First-principles data

At the r²SCAN level, an excess Al atom in non-crystalline Si2N2O (total charge +1, EF halfway between the band edges, sample mean over cells with the metal at each cell's lowest-energy site) (remark: not checked against measurements; a learned potential made the glass; the guest binds to a flaw of the glass in some cells; the glass settled further in some cells) shows a dissolution energy relative to bulk Al of -0.09 eV and an insertion energy relative to an isolated Al atom of -3.68 eV.
According to r²SCAN, Li substituting for Ti (LiTi) in pentatitanium trisilicide in P63/mcm, #193 (energetically preferred site among the inequivalent ones) (remark: not checked against measurements) has a solution energy of Li relative to bulk Li and bulk Ti of 1.54 eV.
At the PBEsol on r2SCAN geometries level, an excess Ru atom in non-crystalline Zr2Al2O7 (total charge +3, EF halfway between the band edges, sample mean over cells with the metal at each cell's lowest-energy site) (remark: not checked against measurements; a learned potential made the glass) shows a dissolution energy relative to bulk Ru of 3.04 eV and an insertion energy relative to an isolated Ru atom of -4.73 eV.
At the r²SCAN level, H trapped at a vacancy of Si in TiSi2 in Cmcm (the lowest of the inequivalent Si sites, H next to 3 Ti and 3 Si, including the vacancy's formation, H taken from H2 gas, removed Si referred to the pure element) (remark: not checked against measurements) shows a solution energy without ZPE correction of 0.81 eV and an E_sol (with ZPE) of 0.81 eV.
At the HSE06 on r2SCAN geometries level, an extra Cu atom in amorphous SiO2 of ordinary density, built by bond switching (charge +2, Fermi level at mid-gap, mean over cells' lowest sites) (remark: not checked against measurements; the glass is a bond-switching model) shows an insertion energy relative to an isolated Cu atom of 0.90 eV.
At the RPBE on r2SCAN geometries level, Cr substituting for Cu (CrCu) in copper dialuminide in I4/mcm, #140 (element-rich limits at μi = μi(pure element) or where a vacancy formation energy reaches zero, other compounds neglected) (remark: not checked against measurements) shows a solution energy of Cr under Cu-rich conditions, relative to bulk Cr of 0.91 eV and a solution energy of Cr under Al-rich conditions, relative to bulk Cr of 0.45 eV.
According to HSE06 on r2SCAN geometries, an excess Ru atom in non-crystalline HfAl2O5 (total charge +4, EF halfway between the band edges, sample mean over cells with the metal at each cell's lowest-energy site) (remark: not checked against measurements; a learned potential made the glass; the glass settled further in some cells) has an insertion energy relative to an isolated Ru atom of -1.08 eV.
At the optB86b-vdW on r2SCAN geometries level, Ag substituting for Ta (AgTa) in tantalum mononitride in P-6m2, #187 (remark: not checked against measurements) shows a solution energy of Ag relative to bulk Ag and bulk Ta of 5.08 eV.
At the r2SCAN+rVV10 on rescaled r2SCAN geometries level, a H interstitial defect (H_i) in zirconium diboride in P6/mmm, #191 (most stable position, H coordination: 1 B, H source: H2(g)) (remark: not checked against measurements) shows a solution energy without ZPE correction of 1.40 eV and an energy of solution corrected for zero-point vibrations using r2SCAN frequencies of 1.54 eV.
At the r²SCAN level, an excess Li atom in non-crystalline Al3O3N (total charge +1, EF halfway between the band edges, sample mean over cells with the metal at each cell's lowest-energy site) (remark: not checked against measurements; a learned potential made the glass) shows a dissolution energy relative to bulk Li of -1.72 eV and an insertion energy relative to an isolated Li atom of -3.29 eV.
According to PBEsol on r2SCAN geometries, a substitutional Si dopant (SiRh) in metallic rhodium in Fm-3m, #225 (remark: not checked against measurements) has a dissolution energy of Si, referenced to bulk Si of -1.48 eV.
At the DD-PBE0 on r2SCAN geometries level, an extra Mo atom in amorphous SiO2 (charge +3, Fermi level at mid-gap, mean over cells' lowest sites) (remark: not checked against measurements; a learned potential made the glass) shows an insertion energy relative to an isolated Mo atom of 1.16 eV.
According to DD-PBE0 on r2SCAN geometries, an extra sodium atom in amorphous SiOₓ where x = 1.75 (total charge +1, EF halfway between the band edges, sample mean over cells with the metal at each cell's lowest-energy site) (remark: not checked against measurements; the glass is a bond-switching model) has an insertion energy relative to an isolated Na atom of -2.18 eV.
At the RPBE on r2SCAN geometries level, Ru on N's site in ZrN in Fm-3m (remark: not checked against measurements) shows a dissolution energy of Ru with bulk Ru and N2 as reference states of 6.29 eV.
According to r2SCAN+rVV10 on rescaled r2SCAN geometries, a H interstitial defect (H_i) in tantalum diboride in P6/mmm, #191 (most stable position, H coordination: 2 B + 3 Ta, H source: H2(g)) (remark: not checked against measurements; the real crystal is probably full of vacancies, unlike this ideal one) has a solution energy without ZPE correction of 2.65 eV and an energy of solution corrected for zero-point vibrations using r2SCAN frequencies of 2.73 eV.
According to r²SCAN, Si substituting for Ni (SiNi) in nickel monoaluminide in Pm-3m, #221 (remark: not checked against measurements) has a solution energy of Si relative to bulk Si and bulk Ni of 2.14 eV.
According to r2SCAN on r2SCAN+rVV10 geometries, one N2 molecule in densified amorphous SiO2 (at one cell's lowest site, centred 2.89 Å from the nearest atom of the undisturbed glass, closest contact N to O 2.78 Å) (remark: not checked against measurements; the glass is a bond-switching model) has a solution energy (relative to the free gas, negative if bound) of 0.12 eV.
According to r2SCAN+rVV10 on rescaled r2SCAN geometries, chlorine trapped by the ruthenium vacancy in Ru2Al3 in I4/mmm, #139 (4 Ru and 5 Al neighbouring Cl, after migration of one Al from its own sublattice to that of Ru, energy to create the vacancy included, Cl supplied by HCl liberating H2, Ru removed to a pure Ru reservoir) (remark: not checked against measurements) has a solution energy without ZPE correction of 4.63 eV and an energy of solution corrected for zero-point vibrations using r2SCAN frequencies of 4.64 eV.
According to RPBE on r2SCAN geometries, an excess Rh atom in non-crystalline Ti47N33O20 (relaxed from the largest voids, site-averaged) (remark: not checked against measurements; a learned potential made the glass; the glass settled further at some sites) has a dissolution energy relative to bulk Rh of 1.27 eV.
According to r2SCAN+rVV10 on rescaled r2SCAN geometries, a F interstitial defect (F_i) in niobium trialuminide in I4/mmm, #139 (most stable position, F coordination: 2 Al + 1 Nb, F source: F2(g)) (remark: not checked against measurements) has a solution energy without ZPE correction of -0.77 eV and an energy of solution corrected for zero-point vibrations using r2SCAN frequencies of -0.73 eV.
According to PBEsol on r2SCAN geometries, an Ag interstitial defect (Ag_i) in ditantalum nitride in P-31m, #162 (remark: not checked against measurements) has a dissolution energy of Ag, referenced to bulk Ag of 7.73 eV.
According to rev-vdW-DF2 on r2SCAN+rVV10 geometries, one HCl molecule in amorphous hydrogenated silicon carbonitride (a-SiCN:H) containing 21 at.% hydrogen (Si46N32C26H28 model) (min.-energy site, 1 cell, d(center–nearest atom) = 2.68 Å in pristine glass, min. contact d(H···N) = 1.68 Å) (remark: not checked against measurements; the glass is a bond-switching model; for the intact gas, which may also react with the glass) has a solution energy (relative to the free gas, negative if bound) of -0.59 eV.
According to r²SCAN, an extra Na in BPSG doped at 3 B and 2 P per 14 Si (total charge +1, EF halfway between the band edges, sample mean over cells with the metal at each cell's lowest-energy site) (remark: not checked against measurements; the glass is a bond-switching model) has a dissolution energy relative to bulk Na of -2.38 eV and an insertion energy relative to an isolated Na atom of -3.46 eV.
According to RPBE on r2SCAN geometries, Ru substituting for C (RuC) in zirconium monocarbide in Fm-3m, #225 (remark: not checked against measurements) has a heat of solution of ruthenium (references: bulk Ru, diamond-phase carbon) of 6.06 eV.
According to optB86b-vdW on r2SCAN geometries, Zn substituting for N (ZnN) in titanium mononitride in Fm-3m, #225 (element-rich limits at μi = μi(pure element) or where a vacancy formation energy reaches zero, other compounds neglected) (remark: not checked against measurements) has a solution energy of Zn under Ti-rich conditions, relative to bulk Zn of 4.12 eV and a solution energy of Zn under N-rich conditions, relative to bulk Zn of 6.64 eV.
At the r2SCAN+rVV10 on r2SCAN geometries level, an interstitial Rh atom in amorphous hydrogenated silicon carbonitride, a-SiCN:H, containing 39 at.% H (total charge +1, EF halfway between the band edges, sample mean over cells with the metal at each cell's lowest-energy site) (remark: not checked against measurements; the glass is a bond-switching model; the glass settled further in some cells) shows a dissolution energy relative to bulk Rh of 2.03 eV and an insertion energy relative to an isolated Rh atom of -3.75 eV.
According to rev-vdW-DF2 on r2SCAN+rVV10 geometries, one Ne atom in low-k organosilicate glass (SiCOH) with a 1:3 CH3:Si ratio (Si30C10O55H30 supercell) (min.-energy site, 1 cell, d(center–nearest atom) = 3.03 Å in pristine glass, min. contact d(Ne···O) = 3.04 Å) (remark: not checked against measurements; the glass is a bond-switching model) has a solution energy (relative to the free gas, negative if bound) of -0.10 eV.
According to r²SCAN, an excess Al atom in non-crystalline Ta50N32O18 (relaxed from the largest voids, site-averaged) (remark: not checked against measurements; a learned potential made the glass; the glass settled further at some sites) has a dissolution energy relative to bulk Al of -0.21 eV.
At the RPBE on r2SCAN geometries level, Cu substituting for Hf (CuHf) in hafnium diboride in P6/mmm, #191 (element-rich limits at μi = μi(pure element) or where a vacancy formation energy reaches zero, other compounds neglected) (remark: not checked against measurements; may not be converged with the cell's size) shows a solution energy of Cu under Hf-rich conditions, relative to bulk Cu of 4.52 eV and a solution energy of Cu under B-rich conditions, relative to bulk Cu of 1.59 eV.
According to RPBE on rescaled r2SCAN geometries, boron trapped by the aluminum vacancy in rhodium aluminide in Pm-3m, #221 (B coordinated by 4 Rh and 1 Al, vacancy formation energy included, B from B2H6 releasing H2, removed Al referenced to elemental Al) (remark: not checked against measurements) has a solution energy without ZPE correction of 3.10 eV and an energy of solution corrected for zero-point vibrations using r2SCAN frequencies of 2.74 eV.
At the r2SCAN+rVV10 level, one CH4 molecule in a-SiN:H with 20 at.% H (Si44N62H26 model) (most favorable site in one cell, center to nearest glass atom 2.72 Å before insertion, shortest contact after insertion 2.21 Å for H–H) (remark: not checked against measurements; the glass is a bond-switching model) shows a solution energy (relative to the free gas, negative if bound) of -0.44 eV and a zero-point vibrational energy (ZPVE) correction to the solution energy of 0.03 eV.
According to RPBE on r2SCAN geometries, a Ru interstitial defect (Ru_i) in dititanium nitride in P42/mnm, #136 (remark: not checked against measurements; a lower, disordered structure isn't counted) has a dissolution energy of Ru, referenced to bulk Ru of 4.33 eV.